Computed values

With r²SCAN, we obtain for 6.25 cat% Al-doped polar orthorhombic HfO2 (Pca21) with charge-compensating vacancies on 1.56% of the oxygen sites and dopants sequentially filling neighboring cation layers perpendicular to the c axis (Hf30Al2O63 periodic cell, no epitaxial constraint, relaxed lattice) a mean static k value at fixed strain of 22.3, a clamped static relative permittivity along a (long axis) of 19.4, a constant-strain static dielectric constant, b-axis component of 23.6 and a static dielectric tensor component ε_33 at fixed strain, with 3 along the polar axis c of 23.8.

With vdW-DF2, we obtain for aniline adsorbed on TiN(111), with a full layer of NH in the places of the next N (non-dissociative adsorption, θ = 1.08 nm⁻²) (remark: not checked against measurements; an idealized termination) an adsorption energy (negative if bound) of -0.51 eV.

With r2SCAN+rVV10, we obtain for (111)-oriented bixbyite In2O3 with 0.6 oxygen atoms per nm² of its clean surface exchanged for bromine at 2 Br per O (periodic surface cell, 1.78 nm² in area) a mean Bader charge of added Br bonded to 3 In of -0.56 e and a mean Br-In bond distance for added Br coordinated to 3 In of 2.847 Å.

Calculations on the reaction O-H* + SiPh(OMe)3 → O-SiPh(OMe)2* + MeOH (SiPh(OMe)3 = trimethoxy(phenyl)silane) on amorphous HfO2 with 6.7 OH per nm² (1.19 nm² cell, gas at 10 Pa) with transition-state theory on r2SCAN+rVV10 (remark: this method missed its lab check on sticking probabilities; one patch of a glass that a learned potential made; the saddle covers only part of the step) yield a log10 of the reverse rate constant in s⁻¹ at 250 °C of 8.2 and a log10 of the reactive sticking coefficient at 250 °C of -0.2.

With r2SCAN on HSE06 geometries, we obtain for an interstitial carbon atom (C_i) in beta-Si3N4 (charge 0, spin 1, about Cs symmetry, nucleus: Si with 3 N at 1.72 to 1.73 Å and 1 C at 1.86 Å, 2.55 Å from the atom with the most spin, mean of 2 alike) (remark: the isotropic part lacks core polarization) a ²⁹Si isotropic hf coupling (A_xx + A_yy + A_zz)/3 of -83.3 MHz and a ²⁹Si dipolar hyperfine coupling T (A∥ = a_iso + 2T) of -4.94 MHz.

Calculations on gaseous Co(O2CH)⁻ (rearranged, anion of: (formato)cobalt) with ωB97M-V//ωB97X-D3(BJ) yield a 2S+1 (ground state) of 4.

With r2SCAN + T-matrix and Boltzmann transport, we obtain for Ge on Al's site in alpha-Al2O3 (space group R-3c) (charge -1, no free-carrier scattering, averaged over directions) (remark: this method missed its lab check on dopants that give free carriers; the defect's scattering is probably a little low) a concentration of defects at which the phonon thermal conductivity at 300 K falls by 10% of 2.2e+19 cm^-3 and a concentration of defects at which the phonon thermal conductivity at 300 K falls by 50% of 3.8e+20 cm^-3.

With PBEsol ΔSCF on r2SCAN geometries, we obtain for a tungsten atom occupying a titanium lattice site (W_Ti) in tetragonal SrTiO3 (charge +2, atom: Ti with 6 O at 1.93 to 1.98 Å, 5.5 Å from the defect) (remark: such values missed their lab check, which had only other elements) a Ti 2p core-electron binding energy shift (ΔCEBE) relative to the pristine lattice of 0.06 eV.

Calculations on the reaction [C6H13S]* + HfCp(NMe2)3 → NMe2* + [C6H13S]Hf(C5H5)(NMe2)2 (HfCp(NMe2)3 = (cyclopentadienyl)tris(dimethylamido)hafnium) at a full inhibitor layer of hexanethiol (bound by HexSH → C6H13S* + ½ H2; 6.1 per nm²) on bare W(110) surface (10 Pa gas pressure, 1.48 nm² cell) with transition-state theory on rev-vdW-DF2//r2SCAN+rVV10 (remark: not checked against measurements; from a constrained structure, not a true saddle; with estimated vibrations) yield a lg(k/s⁻¹) for the reaction starting from the adsorbed state, 250 °C of -131.3.

Calculations on a phosphorus atom occupying an oxygen lattice site (P_O) in InGaZnO4 (space group P2/m, no. 10) (cations ordered, O site, first shell of 2 Ga + 2 Zn with mean distance 2.03 Å, m_tot = 1 μB at q = 0 and 0 μB at q = -1, metastable (not lowest-energy) state at q = -1) with HSE06 (remark: one charge is never the lowest (negative U); such values missed their lab check) yield a ΔE_rel at q = 0, initial geometry q = -1 of 1.01 eV, a S (q = 0, from the q = -1 geometry) of 47, a ħω_eff, charge state q = 0, along the 0/-1 configuration coordinate of 17 meV, a ΔE_rel at q = -1, initial geometry q = 0 of 0.93 eV, a S (q = -1, from the q = 0 geometry) of 44 and a ħω_eff, charge state q = -1, along the 0/-1 configuration coordinate of 16 meV.

Calculations on the reaction Al(py)* + pyridine(g) → Al(py)2* (py = pyridine) at the added Al atom (originally bonded to 5 F) on α-AlF3(01-12) with a single AlF3 ad-unit (periodic surface cell, 1.92 nm² in area) with rev-vdW-DF2//r2SCAN+rVV10 (remark: not checked against measurements; a state may be metastable; crowded by its periodic images) yield a reaction energy of the ligand's uptake of -1.75 eV.

With r2SCAN + T-matrix and Boltzmann transport, we obtain for an interstitial zinc atom (Zn_i) in zinc-blende Ge0.5Si0.5 (space group F-43m, no. 216) (ordered structure, neutral charge state) (remark: this method missed its lab check; the real, disordered material conducts heat much less well) a concentration of defects at which the phonon thermal conductivity at 300 K falls by 10% of 2.4e+18 cm^-3 and a concentration of defects at which the phonon thermal conductivity at 300 K falls by 50% of 4.6e+19 cm^-3.